Simulation summary

We ran PET-OMat-S (machine-learned potential) on Nb3IrPt2 (P4/mmm) and found that its incompressibility is 227 GPa.
We ran GFN1-xTB (tight binding) on TiSi3C4 (P3m1) and found that its incompressibility is 189 GPa.
When Zn3NF3 (Pm-3m) is calculated with PET-MAD-S 1.6 (machine-learned potential), the incompressibility is 137 GPa.
When IrCsSe2 (R-3m) is calculated with GGA-PBEsol, the incompressibility is 64 GPa.
When In4GaAs2Bi3 (R3m) is calculated with GGA-PBEsol, the incompressibility is 43 GPa.
We ran MACE-MPA-0 (machine-learned potential) on CsKRb2Na4Te4 (I4mm) and found that its incompressibility is 17 GPa.
We ran GGA-PBEsol on HgBeS2 (Pmc21) and found that its incompressibility is 75 GPa.
When GaAl2B6 (R-3m) is calculated with PET-MAD-S 1.6 (machine-learned potential), the incompressibility is 183 GPa.
We ran GGA-PBEsol on PdCaSi (P4/nmm) and found that its incompressibility is 71 GPa.
When PtY2O2 (I4/mmm) is calculated with SevenNet-l3i5 (machine-learned potential), the incompressibility is 74 GPa.
We ran HSE06 hybrid DFT on NiIrCaSi2 (I-4m2) and found that its incompressibility is 131 GPa.
When CaGeTe2 (Pm) is calculated with GGA-PBEsol, the incompressibility is 36 GPa.
We ran GGA-PBEsol on MgMoAu2 (P4/mmm) and found that its incompressibility is 151 GPa.
We ran r2SCAN meta-GGA on AuAgSb4 (P2/m) and found that its incompressibility is 68 GPa.
When VSc3P4 (P3m1) is calculated with HSE06 hybrid DFT, the incompressibility is 116 GPa.
We ran GGA-PBEsol on Al6AsP3Sb2 (P1) and found that its incompressibility is 71 GPa.
When Fe6SnSi (P4/mmm) is calculated with PET-OMat-S (machine-learned potential), the incompressibility is 148 GPa.
We ran GGA-PBEsol on InWO4 (Cmmm) and found that its incompressibility is 200 GPa.
We ran HISS on KAg3ZrSe4 (P-43m) and found that its incompressibility is 28 GPa.
We ran MACE-MPA-0+D3(BJ) (machine-learned potential) on GeSn2S5Se (P3m1) and found that its incompressibility is 38 GPa.
When GaPbTlH6 (P3m1) is calculated with PET-MAD-S 1.6 (machine-learned potential) (remark: doubtful: the cell is unstable against strain in DFT), the incompressibility is 20 GPa.
We ran GGA-PBEsol on Na2CsSb (R3m) and found that its incompressibility is 12 GPa.
We ran GGA-PBEsol on Zn4MgO5 (C2/m) and found that its incompressibility is 180 GPa.
When Sc2SnTe (R3m) is calculated with GGA-PBEsol, the incompressibility is 62 GPa.